First-principles data

When Ga on the B site (Ga(B)) (9-fold site) in ZrNbB₂ (C2, No. 5) (site fraction 1/14) is calculated with DFT (PBEsol), the density of states within about 0.4 eV of the Fermi level is 0.427 states/eV per atom.
When the (001) surface of Y2Te3 (Fddd) (6.4 Å film) is calculated with vdW-DF3-opt2, the calculated smallest direct gap is 1.065 eV.
When BiSb₃S₂Se₄ (Pm, No. 6) is calculated with HSE06+D3(BJ), the calculated band gap is 0.23 eV.
We ran TASK on Ba₂CaS₃(100) (Immm, No. 71) (d_slab = 4.3 Å) (remark: doubtful) and found that its calculated smallest direct gap is 3.927 eV.
We ran DFT (PBEsol) on ScAl₄As₃Se₃ (Pmm2, No. 25) (remark: doubtful) and found that its static permittivity is 10.9.
When Cd₅S₂Se₃(100) (C2, No. 5) (d_slab = 4.7 Å) is calculated with DFT (PBEsol), the calculated band gap is 1.41 eV.
We ran DFT (PBEsol) on Ti substituting for In in Nb3In (Pm-3n) (1 in 8) and found that its substitution energy is -0.41 eV.
We ran rVV10 on SnHfSe₃ (P2₁/m, No. 11) and found that its energy of formation is -0.89 eV per atom.
When the (001) surface of Ba2Si3O8 (P21/c) (13.9 Å film) is calculated with r²SCAN+D4 (remark: doubtful: it includes the strain energy of another functional's geometry), the surface energy is 1.22 J/m².
When CaPd2InGa (P4/nmm) is calculated with DFT (PBEsol), the lowest optical phonon at the zone centre (negative if imaginary) is 38.34 cm⁻¹.
Measurements on undoped GaAs0.25Sb0.75 (alloy, F-43m) find a band gap of 0.68 eV (polycrystal, 300 K, optical). We ran evGW0@r²SCAN on Al substituting for Ga (site 2 of 6) in Ga4AsSb3 (Cm) (12.5% Al) and found that its calculated widest gap near the Fermi level is 0.886 eV and its calculated gap between filled and empty levels is 0.886 eV.
When I on the S site (I(S)) in 2H-NbS₂ (site fraction 1/16) is calculated with PET-MAD-S 1.6 (machine-learned potential) (remark: doubtful: it includes the strain energy of another functional's geometry), the substitution energy is 0.31 eV.
When Sn₂SiGe₂(010) (C2/m, No. 12) (d_slab = 7.6 Å) is calculated with DFT (r2SCAN), the mean distance to the nearest neighbour is 2.652 Å, the distance between the film's outermost nuclei is 6.104 Å and the shortest distance between two atoms is 2.487 Å.
We ran rMS-RPBEl on HfIn₂(010) (Cmmm, No. 65) (d_slab = 6.7 Å) and found that its work function is 3.88 eV.
We ran PBEsol+SOC on a (110) surface slab of K₂NiO₂ (thickness ≈ 11 Å, Fe substituted for the outermost Ni) and found that its net moment is 0.60 μB per atom.
We ran hybrid DFT (HSE06) on ThAsS (P4/nmm, No. 129) (remark: doubtful) and found that its density of states within about 0.4 eV of the Fermi level is 0.294 states/eV per atom.